Calculated properties

* NaCa3Al9Te16 (space group P1): r²SCAN average volume per atom 32 Å3/atom
* RhZnAl2 (space group P6_3/mmc): r²SCAN average volume per atom 15 Å3/atom
* Zr5Os4 (space group I-43m): r²SCAN average volume per atom 18 Å3/atom
* Cs2K2Sr2Ti3Ta2O14F2 (space group Fmm2): r2SCAN+rVV10 average volume per atom 14 Å3/atom